Calculated properties

Task: estimate the scalar-relativistic Hartree-Fock result for an isolated pair of neutral Ca and Bi atoms (lowest electronic state found, relative to the separate atoms) (remark: not checked against measurements).
Answer: pair potential V(r) at r = 0.3 Å 9473.6 eV, pair potential V(r) at r = 0.35 Å 6383.6 eV, pair potential V(r) at r = 0.4 Å 4409.3 eV, pair potential V(r) at r = 0.45 Å 3132.9 eV, pair potential V(r) at r = 0.5 Å 2296.3 eV and pair potential V(r) at r = 0.6 Å 1313.1 eV

Q: What does optB88-vdW//rev-vdW-DF2 give for atomic F on O-precovered Ru(0001) (11.8 O/nm²) (1.02 nm² cell) (remark: the same calculation in rev-vdW-DF2 missed its lab check on clean surfaces)?
A: The chemisorption or physisorption energy (negative if bound) is -3.47 eV and the change in E_ads with respect to the pristine surface (positive = less strongly bound) is 0.78 eV.

Q: What does PBEsol give for the Zr vacancy on Si-terminated C49 ZrSi2(021) (ideal cut) (remark: the same calculation in r2SCAN missed its lab check on pure metals' adatoms; its lowest form is Si vacancy plus Si on Zr's site; a lower path may exist; a lower form of the defect may exist; may not be converged with the cell's size; another, rearranged cut of this plane is lower; this ideal face wouldn't be stable in equilibrium)?
A: The barrier height for migration along the [100] direction is 2.95 eV, the Q∥ (E_f + Em) for diffusion parallel to [100], stoichiometric crystal at 300 °C is 3.90 eV, the migration energy in the [100] direction referenced to the lowest metastable state on the path is 2.45 eV and the TS energy along [100] relative to the unreconstructed defect is 2.50 eV.

Task: estimate the RPBE-D3//r²SCAN+rVV10 result for AlMeCl2 adsorbed on amorphous SiO2 with 4.1 OH per nm² (coverage 0.69 per nm², intact) (remark: the same calculation in r2SCAN+rVV10 missed its lab check; one small patch, and a learned potential made the glass; counts from the monomer, though the vapour can be largely dimers; the surface is metastable, as it has a lower form).
Answer: E_slab+ads − E_slab − E_ads,free -1.42 eV

Task: estimate the ωB97M-V//ωB97X-D3(BJ) result for electron-impact cracking of Sc(SH)2 gas to Sc(SH)⁺ + SH + 2e⁻ (remark: not checked against measurements).
Answer: reaction threshold energy from thermochemistry at 0 K 10.06 eV

Task: estimate the rev-vdW-DF2 result for solid Zr(C14H24N)(C7H7) (C14H24N has SMILES Cc1c(C(C)(C)C)[n-]c(C(C)(C)C)c1C, C7H7 has SMILES C1=CC=C[CH-]C=C1) (molecular crystal, space group P212121, 4 formula units per primitive cell) (remark: this method missed its lab check on differences between like compounds; this functional's sublimation energies depend on the pseudopotentials).
Answer: electronic sublimation energy (no vibrational corrections) 128.2 kJ/mol, latent heat of sublimation at 298 K, estimated by subtracting 2RT from the static energy 123.2 kJ/mol, energy required to separate the crystal into isolated molecules frozen at their crystal geometry 131.3 kJ/mol and molecular relaxation energy (gas-phase minimum minus isolated molecule at its crystal geometry) -3.1 kJ/mol

Task: estimate the r2SCAN result for an O atom (bonded to 4 In; to 3 In without the defect; 3.78 Å from the defect) at an O vacancy (charge +2; the missing O was bonded to 4 In; nearest metals In at 2.2 Å, In at 2.3 Å, In at 2.3 Å, In at 2.7 Å and In at 3.6 Å) in amorphous-phase In2O3 (remark: not checked against measurements; a learned potential made the glass; includes a lasting rearrangement of the glass; without the cell's charged background, about 0.2 eV higher per unit of positive charge; with the core hole its sign may differ).
Answer: ΔEB(O 1s, initial state) with respect to the pristine-film O average -0.03 eV and initial-state contribution to the O 1s binding energy shift, referenced to the same atom with no defect present 0.03 eV

Q: What does PBEsol give for diffusion of the Si self-interstitial along the coincidence interface of C54 TiSi2(001) with Ru(0001) (matched at 1:3 surface cells, rotated by 29.9°, Ru strained by 2% and 1.4%, with a the shortest axis and c the longest) (remark: the same calculation in r2SCAN missed its lab check; an idealized interface)?
A: The energy change on moving the defect from bulk TiSi2 to the boundary (negative if energetically favourable) is -0.36 eV.